Simulation summary

compound	symmetry	system	theory	MLIP migration energy for vacancy-mediated O diffusion along the most favorable pathway [eV]
Al2SeO6	Pnnm	ion: O, by: vacancy, directions: 1	a learned potential (on structures that it relaxed and DFT didn't)	1.73